Formula  Symmetry  System  Theory  Result
NaNiH3  Pm-3m  at 600 K  DFT (r2SCAN)  50% thermal conductivity accumulation frequency at 100 nm grain size 160 cm^-1; 90% thermal conductivity accumulation frequency at 100 nm grain size 247 cm^-1
MnCr2Se4  Fd-3m  -  r2SCAN and HSE06  ε_s 10.8
YAgSeS  Cmm2, orthorhombic  -  DFT (r2SCAN)  √⟨u²⟩ per Cartesian component for Ag at 0 K 0.052 Å; √⟨u²⟩ per Cartesian component for Y at 0 K 0.042 Å; √⟨u²⟩ per Cartesian component for Se at 0 K 0.043 Å; √⟨u²⟩ per Cartesian component for S at 0 K 0.053 Å
Sr(OH)Cl·4H2O  P-1, triclinic  conduction electrons  r2SCAN+SOC  Seebeck coefficient α for a doping density of 1e+18/cm³ at 600 K -499 μV/K; Seebeck coefficient α for a doping density of 1e+19/cm³ at 600 K -303 μV/K; Seebeck coefficient α for a doping density of 1e+20/cm³ at 600 K -128 μV/K